Computed values

Bi₉Si₆O₂₆ [#1] by r2SCAN -> electron mass (at 3° from c) 2.4 m_e, electron mass (at 7° from the normal to the ac plane) 18 m_e, electron mass (at 6° from a) 19 m_e
C8H20Br2CoO6 [P-1] by r2SCAN+rVV10 -> electron mass (at 5° from b) 32 m_e
CuGeTeO₆ [#15] by r2SCAN -> electron mass (at 2° from [10−1]) 8.2 m_e, electron mass (along b) 11 m_e, electron mass (at 30° from the normal to the bc plane) 17 m_e
C₅H₉O₄PS [#33] by r2SCAN+rVV10 -> electron mass (along c) 2.1 m_e, electron mass (along b) 3.4 m_e, electron mass (along a) 6.4 m_e
Na2CdSnO4 [P2/m] by r2SCAN -> electron mass (at 7° from the normal to the ab plane) 0.36 m_e, electron mass (across that direction) 0.30 m_e
EuMnSbF [P4/nmm] by r2SCAN -> electron mass (in the ab plane) 1.9 m_e, electron mass (along c) 2.5 m_e
MgAl₂O₄ [#160] by r2SCAN -> electron mass (in the ab plane) 0.42 m_e, electron mass (along c) 0.57 m_e
Cs₄CaCl₆ [#167] by r2SCAN+rVV10 -> electron mass (in the ab plane) 0.50 m_e, electron mass (along c) 0.48 m_e